Within PET-MAD-S 1.6 (machine-learned potential), a Mg_Lu[0] center in MgLuIn3Ga3 (P-4m2, #115) (32-atom host supercell, chemical potentials taken from the elemental phases) is found to have a formation energy E_f of 1.52 eV.

Within MACE-MPA-0 (machine-learned potential), an Al_P[0] center in GaAl3PAs3 (R3m, #160) (32-atom host supercell, chemical potentials taken from the elemental phases) is found to have a formation energy E_f of 1.92 eV.

Within MACE-MPA-0+D3(BJ) (machine-learned potential), an Ag_i[0] center in rock-salt AgCl (32-atom cell, Ag-rich growth conditions) is found to have a formation energy E_f of 1.22 eV.

A Si_C[0] center (next to 3 Hf and 1 Si) in HfSiC2 (R3m, #160) (28-atom host supercell, chemical potentials taken from the elemental phases) was studied in PET-OMAD-S+D3(BJ) (machine-learned potential) (remark: doubtful: a label or description may not fit the structure that was computed), where its formation energy E_f equals 0.45 eV.

A V_Si[0] center (site 5 of 7) in ordered Si0.875Ge0.125 (Cm, #8) (32-atom cell, Ge-rich growth conditions) was studied in PET-OMat-S (machine-learned potential) (remark: doubtful: the cell, or its vacuum, may be too small for this result), where its formation energy E_f equals 3.09 eV.

Within PW91, a Si_Ge[0] center in ordered Si0.5Ge0.5 (Pmma, #51) (32-atom cell, Si-rich growth conditions) (remark: doubtful: it includes the strain energy of another functional's geometry) is found to have a formation energy E_f of 0.00 eV.

A neutral Sn-on-Mg antisite in MgZnSn2O6 (R3) (40-atom cell, from the pure elements) was studied in SevenNet-0 (machine-learned potential), where its formation energy E_f equals 4.44 eV.

A V_Si[0] center in ordered Si0.375Ge0.625 (P-43m, #215) (32-atom cell, Ge-rich growth conditions) was studied in DFT-PBEsol (remark: doubtful: it includes the strain energy of another functional's geometry), where its formation energy E_f equals 2.99 eV.

Within LAK, a Si_Pd[0] center in orthorhombic PdSi (32-atom cell, Si-rich growth conditions) (remark: doubtful: it includes the strain energy of another functional's geometry) is found to have a formation energy E_f of 2.31 eV.

Within vdW-DF-cx, a V_Al[0] center in CaAlAs (P3m1, #156) (27-atom host supercell, chemical potentials taken from the elemental phases) (remark: doubtful: it includes the strain energy of another functional's geometry) is found to have a formation energy E_f of 0.31 eV.

Within PET-OMAD-S (machine-learned potential), a V_Ti[0] center in C49 TiSi2 (30-atom cell, Si-rich growth conditions) is found to have a formation energy E_f of 0.94 eV.

A neutral N vacancy (site 1 of 2) in BN (P-6m2) (36-atom cell, N-rich) was studied in DFT (LDA) (remark: doubtful: it includes the strain energy of another functional's geometry), where its formation energy E_f equals 8.74 eV.

Within DFT (LDA), a neutral Sb vacancy in LaSbTe (P4/nmm) (24-atom cell, from the pure elements) (remark: doubtful: it includes the strain energy of another functional's geometry) is found to have a formation energy E_f of 1.65 eV.

A V_Co[0] center (next to 6 Co, 1 Ge and 6 Si) in ordered CoGe0.25Si0.75 (R3, #146) (32-atom host supercell, chemical potentials taken from the elemental phases) was studied in MACE-MPA-0 (machine-learned potential), where its formation energy E_f equals 1.48 eV.

Within PBE+D3, an O_i[0] center in Bi3SbSTe5 (P1, #1) (30-atom host supercell, chemical potentials taken from the elemental phases) (remark: doubtful: it includes the strain energy of another functional's geometry) is found to have a formation energy E_f of -0.34 eV.

A Vac_V[0] center in body-centered cubic V (32-atom host supercell, chemical potentials taken from the elemental phases) was studied in DFT-PBE (remark: doubtful: it includes the strain energy of another functional's geometry), where its formation energy E_f equals 2.22 eV. When V (Im-3m) is measured, the vacancy formation energy is 2.1 eV (monovacancy formation enthalpy, positron annihilation).

Within DFT-PBE, a N_i[0] center in ordered Ge0.5Si2.5N4 (Pm, #6) (42-atom host supercell, chemical potentials taken from the elemental phases) is found to have a formation energy E_f of 5.25 eV.

Within PET-OMAD-S (machine-learned potential), a neutral Si vacancy (next to 5 Si, 2 Ta and 3 W) in TaW3Si8 (Fmmm) (24-atom cell, from the pure elements) is found to have a formation energy E_f of 2.53 eV.

A V_Al[0] center in ordered In0.5Al0.5N (P3m1, #156) (36-atom host supercell, chemical potentials taken from the elemental phases) was studied in DFT-r2SCAN, where its formation energy E_f equals 8.72 eV.

Within DFT-PBEsol, a V_O[0] center (next to 6 Mg) in Mg5ZnO6 (C2/m, #12) (24-atom host supercell, chemical potentials taken from the elemental phases) (remark: doubtful: it includes the strain energy of another functional's geometry) is found to have a formation energy E_f of 6.69 eV.

A V_Si[0] center in MgSiO3 (R3c, #161) (40-atom host supercell, chemical potentials taken from the elemental phases) was studied in PBEsol+D3(BJ) (remark: doubtful: it includes the strain energy of another functional's geometry), where its formation energy E_f equals 14.36 eV.

Within DFT-PBE, a V_As[0] center (site 2 of 5) in In2Al4NAs5 (P3m1, #156) (36-atom host supercell, chemical potentials taken from the elemental phases) (remark: doubtful: it includes the strain energy of another functional's geometry) is found to have a formation energy E_f of 3.33 eV.

A V_Co[0] center in layered LiCoO2 (R-3m, #166) (28-atom host supercell, chemical potentials taken from the elemental phases) was studied in BLYP, where its formation energy E_f equals 2.26 eV.

Within r2SCAN+rVV10, a V_As[0] center (site 1 of 6) in In2GaAs3 (Cm, #8) (36-atom host supercell, chemical potentials taken from the elemental phases) (remark: doubtful: it includes the strain energy of another functional's geometry) is found to have a formation energy E_f of 2.83 eV.

Within PET-OMat-S (machine-learned potential), an In_i[0] center in ordered In0.5Ga0.5P (P3m1, #156) (32-atom host supercell, chemical potentials taken from the elemental phases) is found to have a formation energy E_f of 2.25 eV.

Within DFT-PBE, a H_i[0] center in ordered InSb0.75As0.25 (P-43m, #215) (32-atom host supercell, chemical potentials taken from the elemental phases) (remark: doubtful) is found to have a formation energy E_f of 0.78 eV.

A Co_Ni[0] center in CoPtNi (P3m1, #156) (27-atom host supercell, chemical potentials taken from the elemental phases) was studied in MACE-MPA-0 (machine-learned potential), where its formation energy E_f equals 0.00 eV.

Within DFT (LDA), a Mo_S[0] center in WMoSSe3 (P3m1, #156) (24-atom host supercell, chemical potentials taken from the elemental phases) (remark: doubtful: it includes the strain energy of another functional's geometry) is found to have a formation energy E_f of 5.93 eV.

A neutral Hf vacancy in Hf2AlTiC4 (Pmmm) (32-atom cell, from the pure elements) was studied in DFT-PBE (remark: doubtful: it includes the strain energy of another functional's geometry), where its formation energy E_f equals 8.46 eV.

A neutral Mo-on-Se antisite (site 2 of 3) in NbMoSe3Te (P3m1) (under +0.8% of biaxial strain in the (0001) plane (on the ordered crystal's own axes), 24-atom cell, from the pure elements) was studied in PET-MAD-S 1.6 (machine-learned potential) (remark: doubtful: it includes the strain energy of another functional's geometry), where its formation energy E_f equals 4.30 eV.

A neutral O vacancy (3-fold site) in Ga3PO7 (R3m) (33-atom cell, from the pure elements) was studied in DFT-PBE (remark: doubtful: it includes the strain energy of another functional's geometry), where its formation energy E_f equals 4.24 eV.

A V_Ga[0] center in Be3Ga (P-6m2, #187) (48-atom cell, Be-rich growth conditions) was studied in PET-OMat-S (machine-learned potential), where its formation energy E_f equals -0.47 eV.